trigonal Ba$_3$SrNb$_2$O$_9$ (space group P$\bar{3}$m1), (10$\bar{1}$0)-plane biaxial strain: -3% by HLE17 => calculated bandgap energy 3.24 eV
tetragonal Cd$_2$GeSe$_4$ (space group I$\bar{4}$) by PBEsol => ΔH$_f$ -0.43 eV atom⁻¹
BeCN2 (space group I-4m2), at 2.5 GPa by PBE0-1/3 => calculated minimum vertical band gap 6.969 eV
rhombohedral InAlPAs (space group R3m), (0001)-plane biaxial strain: -1% by PBEsol => strain energy per atom 2.297 meV atom⁻¹, mean biaxial stress (tension positive) -1.525 GPa
trigonal HfZrTiTe$_6$ (space group P3m1) by rVV10 => N(E) within ~0.2 eV of E$_F$ 0.414 states/eV per atom, G$_{VRH}$ 19.46 GPa, Hill-averaged Young's modulus 48.30 GPa, C$_{11}$ 71.52 GPa, C$_{12}$ 16.63 GPa, C$_{13}$ 16.30 GPa
hexagonal Cd$_4$Pd$_2$GaAl (space group P$\bar{6}$m2) by r2SCAN => calculated bandgap energy 0.00 eV
CaMgZn2Al (space group I-4m2) by PBEsol => N(E) within ~0.2 eV of E$_F$ 0.495 states/eV per atom, Drude plasma energy ħω_p averaged over directions 6.208 eV, basal-plane Drude plasma energy ħω_p 6.043 eV, ω$_p$ ∥ c 6.526 eV, (ρλ)_avg over directions 10.54 10⁻¹⁶ Ω m², basal-plane ρλ 10.48 10⁻¹⁶ Ω m²
rhombohedral ordered Cs$_{0.5}$K$_{0.5}$H (space group R3m) by HSE06 => calculated minimum vertical band gap 3.692 eV
AuAlSeS (space group P-1) by WC (remark: doubtful: it includes the strain energy of another functional's geometry) => mixing enthalpy with respect to C2/c AuAlS$_2$ and C2/c AuAlSe$_2$ 13.66 meV atom⁻¹
PbCrF6 (space group R-3m) by LDA => calculated bandgap energy 0.00 eV
orthorhombic CaZr$_2$SeO$_8$ (space group Cmmm) by r2SCAN => reciprocal of the direction-averaged inverse hole effective mass 2.611 mₑ
tetragonal Cd$_2$OTe (space group I$\bar{4}$2d), (001)-plane biaxial strain: +1.5% by rMGGAC => calculated bandgap energy 0.59 eV
trigonal NaHf$_2$N$_3$ (space group P$\bar{3}$m1) by LDA => volume 12.2 Å³/atom
hexagonal Sc$_3$CoAl$_3$Ge$_2$ (space group P$\bar{6}$2m), (10$\bar{1}$0)-plane biaxial strain: +1% by PBEsol => frequency of the lowest Γ-point optical mode (negative values denote imaginary frequencies) 165.4 1/cm
monoclinic BiSbTe$_3$ (space group P2/m) by SCAN+rVV10 (remark: doubtful: the gap is so narrow that the bands may be crossed or inverted) => calculated bandgap energy 0.12 eV
rhombohedral FrRuF$_6$ (space group R$\bar{3}$) by HISS => calculated bandgap energy 5.02 eV